r²SCAN-D4//ωB97X-D3(BJ) run on Br atom elimination from GaOBr upon gas-phase electron capture to leave the GaO⁻ anion (remark: not checked against measurements) finished: reaction threshold energy from thermochemistry at 0 K = 0.75 eV
LAK on r²SCAN geometries run on gallium zinc oxide (amorphous, 5 Ga per 1 Zn), O atom (bonded to 3 Ga; 2.90 Å from the defect) at an O vacancy holding two H (charge 0; as two H on metals; the missing O was bonded to 3 Ga; nearest metals Ga at 1.6 Å, Ga at 2.0 Å, Ga at 2.1 Å, Ga at 3.5 Å and Ga at 3.5 Å) (remark: such values missed their lab check; a learned potential made the glass) finished: ¹⁷O quadrupolar coupling constant C_Q = 3.00 MHz
r²SCAN ΔSCF run on IGZO (InGaZnO4) (P2/m), Li_Zn–Sn_Ga complex, Ga and Zn ordered in rows, charge 0, atom: Li with 5 O at 1.92 to 2.47 Å, part of the defect (remark: such values missed their lab check, which had only other elements) finished: Li 1s core-level binding energy shift relative to substitutional Li on the Zn site in charge state -1 = 0.52 eV, initial-state contribution to the Li 1s core-level shift relative to substitutional Li on the Zn site in charge state -1 = 0.49 eV, Li 1s XPS shift due to final-state effects (referenced to lithium substituting for zinc in the -1 charge state) = 0.03 eV
B2GP-PLYP-D3(BJ)//ωB97X-D3(BJ) run on the gas-phase dissociative electron attachment e⁻ + SH(OiPr) → S(OiPr)⁻ + H (remark: not checked against measurements) finished: reaction threshold energy from thermochemistry at 0 K = 1.54 eV
RPBE//rev-vdW-DF2 run on O atom transfer from adsorbed OSiO to the Si-terminated (112) surface of tetragonal MoSi2, leaving SiO* (remark: not checked against measurements; the surface itself rearranges) finished: ΔE_rxn (species adsorbed separately) = 0.80 eV
ωB97M-V/SMD//B3LYP-D4 with no outer waters run on [MnF5]²⁻ in aqueous solution, square pyramidal, quintet finished: HOMO level = -9.811 eV, lowest unoccupied MO energy (orbital may be spatially diffuse) = 0.176 eV, continuum solvation energy = -880.6 kJ/mol, electric dipole moment μ (centre-of-mass origin) = 3.20 D
r²SCAN with a full core hole run on non-crystalline In–Ga–Zn oxide with [In]:[Ga]:[Zn] = 1:1:2, O atom (neighbours Ga at 1.82 Å (which has 4 O), Zn at 1.90 Å (5 O), Zn at 2.03 Å (4 O), Zn at 2.22 Å (5 O)), defect-free, melt-quenched sample 4, broadened by 1 eV, energy scale aligned to the experimental peak of ZnO (remark: such values missed their lab check; a learned potential made the glass) finished: oxygen K-edge photoabsorption onset (defined by σ reaching 0.25 Mb) = 532.35 eV, intensity-weighted mean energy of the O K-edge absorption (528–548 eV) = 538.92 eV, X-ray absorption peak energy Ep (O K edge, 1st of 3 peaks) = 534.9 eV, energy of the 2nd of 3 peaks in the O K-edge XANES = 538.3 eV, energy of the 3rd of 3 absorption maxima at the oxygen K edge = 543.8 eV
DFT-r2SCAN run on silicon carbide (SiC) (P63mc), 4H polytype, (0001) biaxial tension, equal in-plane strains, zero stress normal to the plane finished: εzz at εxx = εyy = 24% = -2.3 %, εzz at εxx = εyy = 26% = -2.5 %